[PBEsol on HSE06 geometries] m-zirconium(IV) oxide, Y_Zr–La_Zr, charge -1, spin 1/2, about C1 symmetry, nucleus: Zr with 7 O at 2.05 to 2.25 Å, 3.07 Å from the atom with the most spin (remark: this charge is never the stable one; the isotropic part lacks core polarization): Zr-91 spin-dipolar hyperfine constant A_dip (A∥ = A_iso + 2A_dip) = 0.17 MHz
[r²SCAN on HSE06 geometries] hafnium zirconate [Pc], point defect S_O, polar orthorhombic phase, Hf and Zr in alternate (001) planes, charge +1, spin 1/2, on the O site with 2 Hf and 1 Zr at a mean 2.11 Å, about C1 symmetry, nucleus: Zr with 6 O at 2.03 to 2.35 Å and 1 S at 2.50 Å, 2.5 Å from the atom with the most spin (remark: this charge is never the stable one; the isotropic part lacks core polarization; in a test radical the isotropic part was over 25% off the all-electron value): Zr-91 spin-dipolar hyperfine constant A_dip (A∥ = A_iso + 2A_dip) = 0.19 MHz